When MoSi2-type Au2Al (-3% uniaxial strain parallel to [001]) is calculated with PBE+D3(BJ) (remark: without LO-TO splitting), the ω_max(Γ) is 205 1/cm.
When SrMn2B2O7 (space group R32) is calculated with PBE+U, the volume is 16.0 Å^3/atom.